DFT results

HfSnTe4 (Cmc2_1), neutral V_Hf, 36-atom cell, from the pure elements / optB88-vdW (remark: doubtful: it includes the strain energy of another functional's geometry) / E_form: 3.52 eV